Simulation summary

compound & symmetry & system & functional & remark & result \\
\hline
amorphous Al2O3 slab with a surface OH density of 7.2 nm⁻² bearing the O-Ru(CO)3(tmm·H)* species from addition of Ru(tmm)(CO)3 to O-H* & - & reaction Ru(CO)3(tmm·H)* + H2 → RuH(CO)3* + tmm·H2, 1.11 nm² cell, gas at 10 Pa & transition-state theory on HSE06-D3(BJ)//r2SCAN+rVV10 & not checked against measurements; one patch of a glass that a learned potential made; the precursor's own reaction is doubtful; the slab has a lower form & log10 of the forward rate constant from the adsorbed state (s⁻¹) at 250 °C -1.4 \\
gaseous GeMe(CF3) & - & name: methyl(trifluoromethyl)germanium & ωB97M-V//ωB97X-D3(BJ) & - & lowest-energy spin multiplicity 1 \\
decomposition of surface-bound SiHOC(CH3)(CHC(CH3)(O)) to adsorbed acetylacetonate and adsorbed SiH on molybdenum (111) & - & acac: acetylacetonate & RPBE//rev-vdW-DF2 & not checked against measurements & reaction energy with each species adsorbed separately -0.54 eV \\
tetragonal PbTiO3 & P4mm & Si on Pb's site & r2SCAN & - & nearest-neighbour distance d_NN of Si (neighbour: O), charge +2 1.68 Å; off-center displacement of Si (charge state +2) 1.50 Å; nearest-neighbour distance d_NN of Si (neighbour: O), charge +1 1.77 Å; off-center displacement of Si (charge state +1) 1.01 Å; nearest-neighbour distance d_NN of Si (neighbour: O), charge 0 1.93 Å; off-center displacement of Si (charge state 0) 0.70 Å \\
RhAl & Pm-3m & Nb on Al's site at the antiphase boundary on (110), with a shift of 1/2[1-11], after sliding sideways from the ideal structure & r2SCAN & not checked against measurements & segregation energy at the site closest to the fault plane (negative = bound) -1.022 eV \\
non-crystalline TiO2 with 4.1 surface OH groups per square nanometer & - & reaction O-H* + RuCpEt(CO)2 → O-Ru(C5H5)(CO)2* + C2H6 (RuCpEt(CO)2 = dicarbonyl(cyclopentadienyl)(ethyl)ruthenium), 1.46 nm² cell, gas at 10 Pa & transition-state theory on optB88-vdW//r2SCAN+rVV10 & not checked against measurements; one patch of a glass that a learned potential made & Arrhenius activation energy for desorption of the gaseous product at 250 °C 0.28 eV; 250 °C desorption rate constant of the gaseous product, as log10(k/s⁻¹) 11.7 \\
α-AlF3 & R-3c & W on Al's site & HSE06 & spin-orbit coupling matters here, and is left out; less sure for a partly filled d or f shell; the carriers may be the host's own; a charge may not be stable; the host's gap may be too narrow & transition level ε(+3/+2) measured from the VBM 1.63 eV; transition level ε(+3/+2) measured down from the CBM 8.91 eV \\
gas-phase reaction PbMe4 → PbMe3 + Me & - & - & PBE0-D3(BJ) & - & bond dissociation enthalpy (BDE) at 298 K 230.5 kJ mol⁻¹; reaction entropy at a temperature of 298 K and a pressure of 1 bar 164 J/(mol K) \\
P_Co defect 3.8 Å beneath the Si-terminated (111) surface of CoSi2 & - & - & BEEF-vdW on rescaled rev-vdW-DF2 geometries & the same calculation in rev-vdW-DF2 missed its lab check on pure metals; the thin clean slab is slightly more stable with its upper planes slid & substitution energy of P for Co (P referenced to gas-phase PH3 minus 3/2 H2, Co to ferromagnetic bulk Co) 1.42 eV \\
amorphous-phase MgSiO3 & - & reaction Si-O + NH3 → Si-NH2 + H-O of one molecule with one Si-O bond, at one 1.62 Å bond picked as typical, with the attacked Si bonded to 4 O, and the leaving O to 1 Si and 3 Mg at angles of 80°, 128° and 139° to the bond & r2SCAN+rVV10 & not checked against measurements; a learned potential made the glass; other bonds change too; the search is unsure in glasses with a metal; counted from a lower form of the glass & energy of the pre-reaction complex relative to the gas-phase molecule and the bare glass 0.92 eV \\
InGaZnO4 with an amorphous structure & - & O atom (bonded to 2 In and 2 Ga; 3.82 Å from the defect) at interstitial H (charge +1; as a hydroxyl; nearest metals Zn at 2.2 Å, Zn at 2.4 Å, In at 2.5 Å, Ga at 2.7 Å and Ga at 2.8 Å) & HSE06 on r2SCAN geometries & such values missed their lab check; a learned potential made the glass & C_Q (e²qQ/h) of ¹⁷O 1.68 MHz \\
an As dangling bond (backed by one Al, one Ga and one In) with added OH near the interface of Al2O3 on As-terminated In0.5Ga0.5As(001) & - & 0.8 Å into the In0.5Ga0.5As from interface 2, the lower As-terminated (001) face of In0.5Ga0.5As against Al2O3 & r2SCAN & one site in one model; a lower structure may be missing; the passivant doesn't stay bonded at the defect; the defect moves or rebonds away from this site; the same calculation in HSE06 missed its lab check & -1/-2 CTL relative to the In0.5Ga0.5As VBM 0.19 eV \\
cleavage of the Si–O bond by HCl in water for the Si(OH)3-OSi(OH)3 cluster model of SiO2 & - & 3 further explicit waters, etchant at 1 mol/L, its parts already together, associative path & LC-ωPBE-D3(BJ)/SMD//B3LYP-D4 & this method missed its lab check & ΔG of the reactant complex vs. separated reactants (25 °C) -1.0 kJ mol⁻¹; free energy of activation from the separated reactants to the first transition state at 25 °C (Si–Cl bond formation with 2 hydrogen transfers) 69.1 kJ mol⁻¹; Gibbs free energy of the intermediate (adduct) relative to the separated reactants at 25 °C 69.2 kJ mol⁻¹; free energy of the second transition state (Si–O bond breaking) relative to the isolated reactants at 25 °C 81.6 kJ mol⁻¹; relative Gibbs energy of the post-reaction complex (25 °C, separated reactants as zero) 51.4 kJ mol⁻¹ \\
diamond cubic Si & Fd-3m & Ti_{i}, charge +1, spin 3/2, about Td symmetry, nucleus: Si with 4 Si at 2.35 to 2.36 Å, 4.53 Å from the atom with the most spin, mean of 12 alike & r2SCAN on HSE06 geometries & the isotropic part lacks core polarization & Si-29 contact hyperfine constant -2.70 MHz; ²⁹Si dipolar hyperfine coupling T (A∥ = a_iso + 2T) -0.11 MHz \\
heavily carbon-doped germanium (Fd-3m, 3.12% of sites substituted, 1.4×10²¹ cm⁻³) & - & periodic array of neutral dopants, at the undoped r2SCAN lattice, no spin-orbit coupling, conduction band edge taken at L & r2SCAN & not checked against measurements; the doped cell is a semimetal & impurity potential seen by electrons 0.03 eV from E_C at a crystal momentum transfer of 1.11 Å⁻¹ (rms matrix element × V_cell) 73 eV Å³ \\
α-Ga2O3 & R-3c & N on O's site, charge -1, no free-carrier scattering, 1e20 defects/cm³ & HSE06 (partly with r2SCAN force constants) + T-matrix and Boltzmann transport & the same calculation in r2SCAN missed its lab check on dopants that give free carriers; the defect's scattering is probably a little low & avg. phonon-defect scattering rate (ΔIFC only, f = 1.5 THz) 0.13 ns⁻¹; avg. phonon-defect scattering rate (ΔIFC only, f = 2 THz) 0.56 ns⁻¹; avg. phonon-defect scattering rate (ΔIFC only, f = 3 THz) 7.3 ns⁻¹; avg. phonon-defect scattering rate (ΔIFC only, f = 4 THz) 31 ns⁻¹; avg. phonon-defect scattering rate (ΔIFC only, f = 6 THz) 22 ns⁻¹; avg. phonon-defect scattering rate (ΔIFC only, f = 8 THz) 47 ns⁻¹ \\
Al_6 cluster on monolayer WSe2 & - & lowest form found, unreacted with the surface & HSE06+D3(BJ)//r2SCAN+rVV10 & the same calculation in r2SCAN+rVV10 missed its lab check & cohesive energy per atom of the adsorbed cluster, including its bonding to the surface, vs. free atoms (positive = bound) 2.35 eV; splitting energy into 4-atom + 2-atom adsorbed clusters 2.53 eV \\
reaction Rh(acac)3* → Rh(CH3C(O)CHC(CH2)O)(acac)2* + H* on Rh(111) precovered with 5.1 O per nm² & - & 1.57 nm² cell, acac: acetylacetonate & harmonic transition-state theory on r2SCAN+rVV10//rev-vdW-DF2 & the same calculation in rev-vdW-DF2 missed its lab check on clean surfaces' barriers; the slab's lower magnetic state isn't used; may be too fast, as any rise to the separated fragments isn't counted & log10(k_f/s⁻¹) at 200 °C 11.1; log10(k_f/s⁻¹) at 300 °C 11.4; log10(k_f/s⁻¹) at 400 °C 11.7 \\
wurtzite AlN & P63mc & C migration by the vacancy mechanism, path: the lowest for long-range travel within one plane, on N's site, paired with a vacancy of N, charge 0 & HSE06 & a rival form or path lies close; not checked against measurements & lowest principal value of the migration dipole tensor, P_saddle − ⟨P_ground⟩ with the ground state averaged over its orientations (positive when it dilates the lattice) -0.8 eV; middle eigenvalue of ΔP = P_saddle − ⟨P_ground state⟩, with ⟨ ⟩ the average over orientations (positive for lattice expansion) 1.9 eV; ΔP_max, largest principal elastic dipole of the transition state after subtracting the orientation-averaged ground-state dipole (positive for dilatation of the crystal) 18.4 eV \\
reaction Ir(cyclo[CCH2CH2CHCHCH2CH2CH])* → Ir* + cyclo[CCH2CH2CHCHCH2CH2CH]* on Si-terminated IrSi(011) (axes b < a < c) & - & - & harmonic transition-state theory on r2SCAN+rVV10//rev-vdW-DF2 & the same calculation in rev-vdW-DF2 missed its lab check on barriers; only an estimate, as no saddle converged & log10(k_f/s⁻¹) at 200 °C -10.2; log10(k_f/s⁻¹) at 300 °C -5.9; log10(k_f/s⁻¹) at 400 °C -2.8; log10 of the reverse rate constant in s⁻¹ at 300 °C, per site at unit coverages 8.9 \\
wurtzite GaN alloyed with Sc at 25% of cation sites, where Sc-containing and Sc-free basal cation planes alternate & - & stress-free, Ga36Sc12N48 cell, uniform polarization reversal through the layered hexagonal structure & r2SCAN+rVV10 & - & spontaneous polarization P_s (half the switched charge along c) 122.1 μC/cm2; mean distance moved by the anions relative to the cations 1.233 Å; effective anion charge averaged over the switching path -2.97 e \\
AlCl2F* -> AlCl2* + F* on γ-TiAl(110) with Al termination & - & - & harmonic transition-state theory on RPBE//rev-vdW-DF2 & - & log10(k_f/s⁻¹) at 200 °C 7.5; log10(k_f/s⁻¹) at 300 °C 8.5; log10(k_f/s⁻¹) at 400 °C 9.3; log10 of the reverse rate constant in s⁻¹ at 300 °C, per site at unit coverages 11.2; log10 γ at 300 °C, γ = reaction probability per gas-surface collision 0.0 \\
Pca2_1 HfO2:Zr (50% of cation sites) with the dopants placed in successive adjacent cation planes perpendicular to the polar phase's c axis & - & stress-free, Hf16Zr16O64 cell, uniform polarization reversal through the tetragonal structure & HSE06 on r2SCAN+rVV10 geometries & - & theoretical electronic band gap (at the transition state) 5.99 eV \\
the gas-phase dissociative ionization e⁻ + P(vinyl)3 → P(vinyl)2 + C2H3⁺ + 2 e⁻ & - & - & PBE0-D3(BJ)//ωB97X-D3(BJ) & not checked against measurements & E_th (thermochemical, 0 K) 11.71 eV \\